Computed values

We ran ωB97M-V/SMD//B3LYP-D4 on the aqueous cleavage of the Ge-O bond of Ge(OH)3-OGe(OH)3 (a cluster model of GeO2) by HF2⁻ (no further explicit waters, etchant at 1 mol/L, associative path) (remark: this method missed its lab check; with so few waters the separated reactants lie too high, so the etchant seems too reactive) and found that its electronic energy of the reactant complex relative to the isolated reactants is -71.0 kJ mol⁻¹, its electronic energy of the Ge–F bond-forming first transition state with respect to the separated reactants is -61.1 kJ mol⁻¹, its electronic energy of the adduct intermediate relative to the separated reactants is -73.8 kJ mol⁻¹ and its electronic energy of the exit-channel complex relative to the separated-reactant asymptote is -106.0 kJ mol⁻¹.
When the aqueous cleavage of the Ge-Ge bond of Ge(OH)2F-GeH3 (a cluster model of germanium) by HF (3 further explicit waters, etchant at 1 mol/L, associative path) is calculated with ωB97M-V/SMD//B3LYP-D4 (remark: this method missed its lab check), the electronic energy of the reactant complex relative to the isolated reactants is -29.6 kJ mol⁻¹, the electronic energy of TS1 (Ge–F bond formation and 2 H transfers) relative to the separated reactants is -5.2 kJ mol⁻¹, the electronic energy of formation of the first intermediate (adduct) from the isolated reactants is -47.3 kJ mol⁻¹, the electronic energy of the second transition state relative to the separated reactants, Ge-Ge breaks and H transfer is 121.4 kJ mol⁻¹, the INT2 electronic energy relative to infinitely separated reactants (bond broken, new substituent on the central atom) is 118.5 kJ mol⁻¹ and the electronic energy of TS3 (2 H transfers) relative to the separated reactants is 125.2 kJ mol⁻¹.
We ran ωB97M-V/SMD//B3LYP-D4 on aqueous-phase scission of the silicon–oxygen bond in Si(OSiH3)F2-OSiH3 (a molecular model for SiO2) by the HF2⁻ ion (associative attack at 1 molar etchant, with 2 more water molecules included explicitly) (remark: this method missed its lab check) and found that its electronic energy of the reactant complex relative to the isolated reactants is -42.0 kJ mol⁻¹, its electronic energy of the Si–F bond-forming first transition state with respect to the separated reactants is -44.1 kJ mol⁻¹, its electronic energy of formation of the first intermediate (adduct) from the isolated reactants is -68.8 kJ mol⁻¹, its TS2 electronic energy relative to separated reactants (Si-F bond forming, H transfer) is -45.6 kJ mol⁻¹, its electronic energy change on forming the second intermediate (an adduct) from the isolated reactants is -63.3 kJ mol⁻¹ and its electronic energy of the third transition state (hydrogen transfer) with respect to the separated reactants is -64.1 kJ mol⁻¹.
When the O-O-bond-conserving cleavage of the Si-N bond of Si(NH2)3-N(SiH3)2 by H2O2 in water (cluster model of silicon nitride) (associative attack at 1 molar etchant, with 3 more water molecules included explicitly) is calculated with ωB97M-V/SMD//B3LYP-D4 (remark: this method missed its lab check), the electronic energy of the reactant complex relative to the isolated reactants is -42.9 kJ mol⁻¹, the electronic energy of the Si–O bond-forming first transition state with respect to the separated reactants is -8.4 kJ mol⁻¹, the electronic energy of formation of the first intermediate (adduct) from the isolated reactants is -72.7 kJ mol⁻¹, the electronic energy ΔE of the second TS (transfer of H) measured from the separated reactants is -37.2 kJ mol⁻¹, the electronic energy change on forming the second intermediate (an adduct) from the isolated reactants is -58.6 kJ mol⁻¹ and the relative electronic energy of TS3 (Si-O bond formation with one H transfer) vs. separated reactants is -28.6 kJ mol⁻¹.
We ran ωB97M-V/SMD//B3LYP-D4 on solution-phase oxidation of the Si-Si linkage of SiH3-SiH3 (a molecular cluster representing silicon) by HO2⁻ in water (1 further explicit water, etchant at 1 mol/L, multistep oxidation) (remark: this method missed its lab check; with so few waters the separated reactants lie too high, so the etchant seems too reactive) and found that its electronic energy of the reactant complex relative to the isolated reactants is -21.8 kJ mol⁻¹, its electronic energy of the Si–O bond-forming first transition state with respect to the separated reactants is -23.8 kJ mol⁻¹, its electronic energy of the intermediate before bond cleavage, relative to separated reactants is -41.5 kJ mol⁻¹, its electronic energy of the second transition state relative to the separated reactants (Si-O forms, Si-Si breaks and O-O breaks) is -6.7 kJ/mol and its electronic energy of the exit-channel complex relative to the separated-reactant asymptote is -558.5 kJ mol⁻¹.
We ran ωB97M-V/SMD//B3LYP-D4 on Si-C bond breaking by acid hydrolysis (H3O⁺, aqueous) in the Si(OH)3-CH3 cluster model of a low-dielectric-constant organosilicate (no explicit water beyond the model, etchant concentration 1 mol·L⁻¹, direct mechanism, no adduct formed) (remark: this method missed its lab check; a structure keeps a stray imaginary mode; with so few waters the separated reactants lie too high, so the etchant seems too reactive) and found that its electronic energy of the reactant complex relative to the isolated reactants is -40.3 kJ mol⁻¹.
When the aqueous reaction in which ethaneperoxoic acid oxidizes SiH(OH)2-H at its Si–H bond (with 3 extra water molecules treated explicitly, 1 mol L⁻¹ etchant, oxidation via a multistep mechanism) is calculated with ωB97M-V/SMD//B3LYP-D4 (remark: this method missed its lab check), the electronic energy of the reactant complex relative to the isolated reactants is -42.9 kJ mol⁻¹, the electronic energy of TS1 (Si–O bond formation and 3 H transfers) relative to the separated reactants is 24.8 kJ mol⁻¹, the electronic energy of formation of the first intermediate (adduct) from the isolated reactants is -19.3 kJ mol⁻¹, the relative electronic energy of TS2 (2 H transfers, separated reactants as zero) is 3.4 kJ mol⁻¹, the electronic energy change on forming the second intermediate (an adduct) from the isolated reactants is -3.2 kJ mol⁻¹ and the electronic energy of the third transition state relative to the separated reactants (H-O forms, Si-H breaks and O-O breaks) is 40.4 kJ/mol.
We ran ωB97M-V/SMD//B3LYP-D4 on HO2⁻-mediated oxidation of the Si-Si bond of Si(OH)3-Si(SiH3)(GeH3)2 (cluster model for SiGe) in water (with 3 extra water molecules treated explicitly, 1 mol L⁻¹ etchant, oxidation via a multistep mechanism) (remark: this method missed its lab check) and found that its electronic energy of the reactant complex relative to the isolated reactants is -90.6 kJ mol⁻¹, its electronic energy of the first transition structure (Si–O formation accompanied by H transfer) measured from the reactants at infinite separation is -58.2 kJ mol⁻¹, its electronic energy of the adduct intermediate relative to the separated reactants is -79.9 kJ mol⁻¹, its electronic energy of transition state 2 with respect to the isolated reactants, Si-O formation, Si-Si cleavage, O-O cleavage and H transfer is -48.8 kJ mol⁻¹ and its electronic energy of the exit-channel complex relative to the separated-reactant asymptote is -597.3 kJ mol⁻¹.